Q: What does PBEsol ΔSCF on r2SCAN+rVV10 geometries give for a Cl atom (bonded to Al of the surface) of the adsorbed product of the step MoCl4* → MoCl3* + Cl* (earlier: MoCl5 dissociates at its bond to Cl) on clean Al(111) surface (areal coverage of 0.91 per square nanometer) (remark: not checked against measurements; the product may have lower forms)?
A: The Cl 2p3/2 XPS chemical shift referenced to Cl bonded to H in the free HCl molecule after addition of the adsorbate-free surface's work function is -4.76 eV.